Computed values

Task: estimate the DFT-r2SCAN result for a nearest-neighbor Hf_{Zr}–V_{O} pair in monoclinic ZrO2 (P21/c) (charge state +2, at the O site coordinated by 3 Zr at 2.05–2.16 Å).
Answer: ⟨q_Bader⟩ over 2 O atoms at 3.2 Å from the defect centre -1.32 e, q_Bader(Zr) for one atom 3.3 Å from the defect center 2.60 e, q_Bader(O) for one atom 3.4 Å from the defect center -1.35 e, ⟨q_Bader⟩ over 2 O atoms at 3.5 Å from the defect centre -1.34 e, q_Bader(O) for one atom 3.6 Å from the defect center -1.31 e and q_Bader(O) for one atom 3.7 Å from the defect center -1.36 e

Task: estimate the r²SCAN on r²SCAN+rVV10 geometries result for a surface O atom (bonded to H and 2 Ti; level with the adsorbate-free surface's top heavy atom) beside the adsorbed product of the step H2 → H* + H* (H2 dissociates at a bond to H) on TiO2(110) (rutile, clean surface) (θ = 0.87 nm⁻²) (remark: the product may have lower forms).
Answer: atoms-in-molecules (AIM) charge on O in the ground state -1.27 e and Bader charge of O with the core hole (hole charge included) -0.80 e

Task: estimate the r²SCAN on r²SCAN+rVV10 geometries result for a surface O atom (bonded to 2 H and 2 La; donating an H bond to F, donating an H bond to O; 0.1 Å above the adsorbate-free surface's top heavy atom) beside reacted HF (split into F (on La) and H (on O)) on (0001) face of hexagonal-phase La2O3 after hydroxylation, with OH at an areal density of 10.0 nm⁻² (θ = 0.83 nm⁻²) (remark: one of several forms of this termination; the surface is metastable, as it has a lower form; other products may be lower).
Answer: atoms-in-molecules (AIM) charge on O in the ground state -1.42 e

Task: estimate the r²SCAN on r²SCAN+rVV10 geometries result for an O atom (in CHO2, which has no bond to the surface; bonded to C; accepting 2 H bonds from N; one of 2 alike) of reacted HCOOH (split into CHO2 (with no bond to the surface) and H (on N)) on (0001) face of GaN with three quarters of its outermost gallium atoms bound to NH2 and the remainder to NH3 (θ = 0.95 nm⁻²) (remark: the slab has an unscreened polarization field; other products may be lower).
Answer: atoms-in-molecules (AIM) charge on O in the ground state -1.26 e, Bader charge of O with the core hole (hole charge included) -0.70 e, change in adsorbate Bader electron population from the ground state to the core-hole state (overestimates electron transfer) 0.12 and spread of initial-state O 1s binding-energy shifts over like sites (maximum minus minimum) 0.22 eV

Q: What does DFT-r2SCAN give for an O atom (bonded to 3 Hf at 2.01 to 2.12 Å; 2.9 Å from the defect's centre; 3.4 Å into the monoclinic HfO2(001) from the electrode's outer plane) at N on O's site (1.7 Å into the monoclinic HfO2(001) from the electrode's outer plane) in a stack of Ti3AlC–monoclinic HfO2–Ti3AlC junction with all three layers (001)-oriented (remark: one small model of the interface; atoms move off their sites; the stack's own moments are left out)?
A: The oxygen net charge from Bader partitioning of the ground-state density is -1.34 e and the increase in electron population on the core-hole atom from states within about 1 eV of the Fermi energy is 0.00.

Task: estimate the r²SCAN on r²SCAN+rVV10 geometries result for a surface O atom (bonded to 4 Hf; 2.7 Å below the adsorbate-free surface's top heavy atom) beside reacted XeF2 (split into Xe (on Hf) and 2 × F (on Hf)) on bare m-HfO2(001) surface (θ = 0.95 nm⁻²) (remark: the surface is metastable, as it has a lower form; other products may be lower).
Answer: atoms-in-molecules (AIM) charge on O in the ground state -1.35 e and Bader charge of O with the core hole (hole charge included) -0.82 e

Q: What does r²SCAN on r²SCAN+rVV10 geometries give for an O atom (in CHO2; bonded to C, and to 2 Y of the surface) of reacted HCOOH (split into CHO2 (on Y) and H (on O)) on clean (111) facet of bixbyite-structured Y2O3 (θ = 0.52 nm⁻²) (remark: other products may be lower)?
A: The atoms-in-molecules (AIM) charge on O in the ground state is -1.33 e, the Bader charge of O with the core hole (hole charge included) is -0.75 e and the change in adsorbate Bader electron population from the ground state to the core-hole state (overestimates electron transfer) is 0.16.

Task: estimate the r²SCAN on r²SCAN+rVV10 geometries result for a surface O atom (bonded to In, and to Cl of the adsorbate; 0.8 Å above the adsorbate-free surface's top heavy atom) beside reacted ClF3 (split into ClF2 (on In and O) and F (on In)) on clean (111) facet of bixbyite-structured In2O3 (θ = 0.56 nm⁻²) (remark: other products may be lower; less sure, as electrons probably drifted into a level that the hole pulls down).
Answer: Bader charge of O with the core hole (hole charge included) -0.53 e

Q: What does r²SCAN on r²SCAN+rVV10 geometries give for a surface O atom (bonded to Ga, Zn and In, and to Hf of the adsorbate; 1.9 Å below the adsorbate-free surface's top heavy atom) beside the adsorbed product of the step O-HfCl3* + H2O → O-HfCl2(OH)* + HCl (earlier: HfCl4 binds at O-H and loses Cl as HCl) on a-InGaZnO4 functionalized with OH at 6.9 groups/nm² (θ = 0.86 nm⁻²) (remark: one small patch, and a learned potential made the glass; the surface is metastable, as it has a lower form; the product may have lower forms)?
A: The atoms-in-molecules (AIM) charge on O in the ground state is -1.31 e and the Bader charge of O with the core hole (hole charge included) is -0.82 e.

Task: estimate the DFT-r2SCAN result for a nearest-neighbor C_{O}–Ga_{Hf} pair in ordered Hf0.5Zr0.5O2 (Pc) (polar o-phase, (001) planes stacked Hf/Zr/Hf/Zr, q = +1, O site with 2 × d(Hf–O) of 2.12–2.24 Å and 2 × d(Zr–O) of 2.15–2.26 Å).
Answer: q_Bader(O) for one atom 2.0 Å from the defect center -1.25 e, q_Bader(O) for one atom 2.1 Å from the defect center -1.22 e, q_Bader(O) for one atom 2.3 Å from the defect center -1.35 e, ⟨q_Bader⟩ over 2 O atoms at 2.7 Å from the defect centre -1.33 e, q_Bader(Zr) for one atom 2.8 Å from the defect center 2.56 e and q_Bader(O) for one atom 2.8 Å from the defect center -1.32 e

Task: estimate the DFT-r2SCAN result for a nearest-neighbor La_{Hf}–H_{i} pair in HfSiO4 (I41/amd) (in the q = 0 charge state).
Answer: q_Bader(O) for one atom 3.8 Å from the defect center -1.50 e

Q: What does r²SCAN on r²SCAN+rVV10 geometries give for a surface O atom (bonded to 2 H and Si; donating an H bond to Br, donating an H bond to O; 0.1 Å below the adsorbate-free surface's top heavy atom) beside reacted HBr (split into Br (with no bond to the surface) and H (on O)) on Si(111), with one OH on each top Si atom (coverage 0.87 per nm²) (remark: an idealized termination; other products may be lower)?
A: The atoms-in-molecules (AIM) charge on O in the ground state is -1.46 e and the Bader charge of O with the core hole (hole charge included) is -0.92 e.

Task: estimate the r²SCAN on r²SCAN+rVV10 geometries result for an O atom (in C3NiO3; bonded to C, and to W of the surface; one of 2 alike) of the adsorbed product of the step Ni(CO)4 → Ni(CO)3* + CO* on bare W(110) (coverage 0.88 per nm²) (remark: the product may have lower forms).
Answer: atoms-in-molecules (AIM) charge on O in the ground state -1.13 e, Bader charge of O with the core hole (hole charge included) -0.75 e, change in adsorbate Bader electron population from the ground state to the core-hole state (overestimates electron transfer) 0.85 and spread of initial-state O 1s binding-energy shifts over like sites (maximum minus minimum) 0.27 eV

Task: estimate the r²SCAN on r²SCAN+rVV10 geometries result for a surface O atom (bonded to Si, and to Si of the adsorbate; 0.1 Å above the adsorbate-free surface's top heavy atom) beside the adsorbed product of the step O-SiHCl2* + NH3 → O-SiHCl(NH2)* + HCl (earlier: SiHCl3 binds at O-H and loses Cl as HCl) on α-cristobalite SiO2(101) with 4.9 single silanols per nm² (coverage 0.61 per nm²) (remark: the product may have lower forms).
Answer: atoms-in-molecules (AIM) charge on O in the ground state -1.62 e and Bader charge of O with the core hole (hole charge included) -0.90 e

Task: estimate the r²SCAN on r²SCAN+rVV10 geometries result for a surface O atom (bonded to H and 2 Al, and to Al of the adsorbate; donating an H bond to O; 0.2 Å above the adsorbate-free surface's top heavy atom) beside the adsorbed product of the step O-H* + AlMe3 → O-AlMe2* + CH4 on hydroxylated α-Al2O3(0001), with 15.3 bridging OH per nm² (coverage 0.73 per nm²) (remark: the product may have lower forms).
Answer: atoms-in-molecules (AIM) charge on O in the ground state -1.54 e and Bader charge of O with the core hole (hole charge included) -0.94 e

Task: estimate the r²SCAN on r²SCAN+rVV10 geometries result for an O atom (bonded to H and C; accepting an H bond from N, donating an H bond to O) of intact adsorbed hexafluoroacetylacetone (enol) on TiN(111), with a full layer of NH in the places of the next N (coverage 1.08 per nm²) (remark: an idealized termination; a bond of the surface opens).
Answer: atoms-in-molecules (AIM) charge on O in the ground state -1.22 e, Bader charge of O with the core hole (hole charge included) -0.76 e and change in adsorbate Bader electron population from the ground state to the core-hole state (overestimates electron transfer) 0.48

Q: What does r²SCAN on r²SCAN+rVV10 geometries give for an O atom (in O3Ru; bonded to Ru, and to Si of the surface) of reacted RuO4 (split into O2Ru (on Ge and Si), O (on Ge and Si) and O (on Si)) on (100)-oriented Si0.5Ge0.5 in the 2×1 dimer reconstruction with one chemisorbed Cl at every dimer atom (θ = 0.82 nm⁻²) (remark: one random arrangement of the alloy; other products may be lower)?
A: The atoms-in-molecules (AIM) charge on O in the ground state is -1.29 e, the Bader charge of O with the core hole (hole charge included) is -0.81 e and the change in adsorbate Bader electron population from the ground state to the core-hole state (overestimates electron transfer) is 0.44.

Task: estimate the r²SCAN on r²SCAN+rVV10 geometries result for a surface O atom (bonded to H and Zn, and to Sn of the adsorbate; donating an H bond to O; 0.6 Å above the adsorbate-free surface's top heavy atom) beside the adsorbed product of the step O-SnMe(NMe2)2* + H2O → O-SnMe(NMe2)(OH)* + HNMe2 (earlier: SnMe(NMe2)3 binds at O-H and loses NMe2 as HNMe2) on hydroxyl-covered wurtzite-type ZnO(0001) bearing 5.6 bridge-bonded OH groups per square nanometer (θ = 0.92 nm⁻²) (remark: the slab has an unscreened polarization field; the product may have lower forms).
Answer: atoms-in-molecules (AIM) charge on O in the ground state -1.32 e and Bader charge of O with the core hole (hole charge included) -0.86 e

Q: What does r²SCAN on r²SCAN+rVV10 geometries give for an O atom (in ClMoO2; bonded to Mo, and to Ni of the surface) of reacted MoO2Cl2 (split into ClMoO2 (on Ni) and Cl (on Ni)) on clean (111) surface of nickel (θ = 1.20 nm⁻²) (remark: other products may be lower)?
A: The atoms-in-molecules (AIM) charge on O in the ground state is -0.89 e, the Bader charge of O with the core hole (hole charge included) is -0.65 e and the change in adsorbate Bader electron population from the ground state to the core-hole state (overestimates electron transfer) is 0.88.

Q: What does r²SCAN on r²SCAN+rVV10 geometries give for an O atom (bonded to 2 O) of intact adsorbed O3 on clean, distorted cubic TaN(100) surface (θ = 0.65 nm⁻²) (remark: the thin slab distorts; the surface is metastable, as it has a lower form; at best metastable, as a reacted form is lower)?
A: The atoms-in-molecules (AIM) charge on O in the ground state is -0.05 e, the Bader charge of O with the core hole (hole charge included) is -0.07 e and the change in adsorbate Bader electron population from the ground state to the core-hole state (overestimates electron transfer) is 0.92.

Q: What does DFT-r2SCAN give for an added oxygen atom in amorphous Mo36Si18N46 (in one cell, at the most stable site, with nearby atoms Si 1.62, Si 1.64, N 2.56 Å away) (remark: a most stable site has a host atom moved to another place, and a lower one may have been missed; a learned potential made the glass)?
A: The Bader atomic charge q(O) is -1.65 e, the approximate partial volume of O is 2.3 Å^3, the change in net moment of the cell on inserting oxygen is 1.30 μB and the largest displacement of any host atom (here N) is 3.73 Å.

Task: estimate the DFT-r2SCAN result for Hf on Al's site next to Si on Al's site in rhombohedral LaAlO3 (R-3c) (charge +2).
Answer: q_Bader(O) for one atom 0.2 Å from the defect center -1.48 e, ⟨q_Bader⟩ over 2 O atoms at 2.5 Å from the defect centre -1.56 e, mean Bader charge on the 2 O atoms in the lower-valued of 2 groups at 2.7 Å from the defect centre -1.56 e, O Bader charge averaged over 2 atoms of the type with the higher signed value among 2 types 2.7 Å from the defect center -1.45 e, ⟨q_Bader⟩ over 2 O atoms at 2.9 Å from the defect centre -1.45 e and q_Bader(O) for one atom 3.7 Å from the defect center -1.57 e

Q: What does r²SCAN on r²SCAN+rVV10 geometries give for an O atom (in C3NiO3; bonded to C; one of 3 alike) of the adsorbed product of the step Ni(CO)4 → Ni(CO)3* + CO on NH2/NH-terminated β-Si3N4(0001) with 6.0 NH2 nm⁻² and 6.0 NH nm⁻² (θ = 0.67 nm⁻²) (remark: the product may have lower forms; less sure, as electrons probably drifted into a level that the hole pulls down)?
A: The Bader charge of O with the core hole (hole charge included) is -0.70 e and the change in adsorbate Bader electron population from the ground state to the core-hole state (overestimates electron transfer) is 0.19.

Q: What does r²SCAN on r²SCAN+rVV10 geometries give for an O atom (bonded to 3 Al of the surface) of the adsorbed product of the step OMe* → O* + CH3* (earlier: OMe is adsorbed alone) on bare Al(111) (coverage 0.91 per nm²) (remark: the product may have lower forms)?
A: The atoms-in-molecules (AIM) charge on O in the ground state is -1.76 e, the Bader charge of O with the core hole (hole charge included) is -1.07 e and the change in adsorbate Bader electron population from the ground state to the core-hole state (overestimates electron transfer) is 0.32.

Q: What does DFT-r2SCAN give for a nearest-neighbor V_{O}–H_{i} pair in alpha-quartz GeO2 (in the q = -1 charge state) (remark: the vacancy's electrons may be shared out unevenly)?
A: The q_Bader(O) for one atom 0.1 Å from the defect center is -1.31 e, the ⟨q_Bader⟩ over 2 Ge atoms at 2.0 Å from the defect centre is 2.06 e, the ⟨q_Bader⟩ over 2 O atoms at 2.6 Å from the defect centre is -1.27 e, the ⟨q_Bader⟩ over 2 O atoms at 2.7 Å from the defect centre is -1.26 e, the ⟨q_Bader⟩ over 2 Ge atoms at 3.0 Å from the defect centre is 1.79 e and the ⟨q_Bader⟩ over 2 O atoms at 3.3 Å from the defect centre is -1.27 e.

Task: estimate the r²SCAN on r²SCAN+rVV10 geometries result for a surface O atom (bonded to Al, and to W of the adsorbate; level with the adsorbate-free surface's top heavy atom) beside intact adsorbed WF6 on AlN(10-10) with one OH adsorbed at each top-layer Al site and one H at each top-layer N site (θ = 1.08 nm⁻²) (remark: the surface is metastable, as it has a lower form; partly dissociated, with a bond stretched by over 18%; at best metastable, as a reacted form is lower; a bond of the surface opens).
Answer: atoms-in-molecules (AIM) charge on O in the ground state -1.18 e and Bader charge of O with the core hole (hole charge included) -0.74 e

Task: estimate the r²SCAN on r²SCAN+rVV10 geometries result for an O atom (bonded to C, and to 2 Co of the surface) of intact adsorbed tBuCOOH on clean (0001) surface of cobalt (θ = 1.19 nm⁻²).
Answer: atoms-in-molecules (AIM) charge on O in the ground state -1.25 e, Bader charge of O with the core hole (hole charge included) -0.79 e and change in adsorbate Bader electron population from the ground state to the core-hole state (overestimates electron transfer) 0.74

Task: estimate the r²SCAN on r²SCAN+rVV10 geometries result for a surface O atom (bonded to 2 H and Ta; donating an H bond to O; 2.3 Å below the adsorbate-free surface's top heavy atom) beside the adsorbed product of the step O-H* + O-TaCl4* → (O)2TaCl3* + HCl (earlier: TaCl5 binds at O-H and loses Cl as HCl) on a-Ta2O5 functionalized with OH at 4.7 groups/nm² (θ = 0.79 nm⁻²) (remark: one small patch, and a learned potential made the glass; the surface is metastable, as it has a lower form; the product may have lower forms).
Answer: atoms-in-molecules (AIM) charge on O in the ground state -1.28 e and Bader charge of O with the core hole (hole charge included) -0.80 e

Task: estimate the DFT-r2SCAN result for Ga on Mg's site next to Li on Mg's site in MgO (Fm-3m) (charge 0, atom: O with 1 Ga at 1.99 Å, 4 Mg at 2.06 to 2.17 Å and 1 Li at 2.19 Å, 2.0 Å from the defect).
Answer: QTAIM atomic charge of O in the ground state -1.57 e and Δq_Bader(O) relative to the pristine bulk 0.10 e

Q: What does DFT-r2SCAN give for an added oxygen atom in amorphous Ru80P20 (in one cell, at the highest saddle of the easiest endless path, with nearby atoms Ru 1.95, Ru 2.00, Ru 2.03, Ru 2.06 Å away) (remark: a learned potential made the glass)?
A: The Bader atomic charge q(O) is -1.01 e, the approximate partial volume of O is 10.2 Å^3 and the largest displacement of any host atom (here Ru) is 0.45 Å.

Task: estimate the DFT-r2SCAN result for the O_{i} defect in NiSi (Pnma) (another low-energy site, O with 2 Si and 1 Ni neighbors, 1.32 Å from the nearest ideal Si lattice position).
Answer: q_Bader(O) -1.60 e and V_Bader(O) 9.9 Å^3

Q: What does DFT-r2SCAN give for a nearest-neighbor N_{O}–Zr_{Sc} pair in C-type Sc2O3 (charge 0, on the Sc site with 6 O at 2.08 to 2.16 Å, atom: O with 1 Zr at 2.09 Å and 3 Sc at 2.13 to 2.20 Å, 2.1 Å from the defect)?
A: The QTAIM atomic charge of O in the ground state is -1.38 e and the Δq_Bader(O) relative to the pristine bulk is 0.00 e.